First-principles data

At the HSE06+D3 level, rubidium stannate (Rb2SnO3) (space group No. 63) shows a calculated band gap Eg of 4.1 eV.
According to DD-r2SCANH with spin-orbit coupling, CaAgAsO4 (space group No. 63) has a calculated band gap Eg of 4.5 eV.
According to r2SCANh, Be8Sn8BiAs12P3 (space group C2) has a calculated band gap Eg of 1.2 eV.
According to hybrid DFT (HSE06), Ho2SnI2 (space group No. 166) (remark: 4f levels left out) has a calculated band gap Eg of 0.2 eV.
According to hybrid DFT (HSE06), Al2CS (space group No. 166) has a calculated band gap Eg of 3.4 eV.
According to hybrid DFT (HSE06), sodium yttrium sulfate (NaY(SO4)2) (space group No. 12) has a calculated band gap Eg of 7.1 eV.
At the DFT (r2SCAN) level, FePt3Be2 (space group No. 123) shows a calculated band gap Eg of 0.0 eV.
At the hybrid DFT (HSE06) level, Li2FeI4 (space group No. 62) shows a calculated band gap Eg of 3.1 eV.